{"compound": "low-density amorphous InGaZnO4 (5.53 g/cm³)", "system": "O atom (bonded to 2 In, 1 Ga and 1 Zn at 1.86 to 2.24 Å), no defects, quench #5", "method": "LAK on r2SCAN geometries", "remark": "such values missed their lab check; a learned potential made the glass", "¹⁷O QCC (C_Q) [MHz]": -2.85}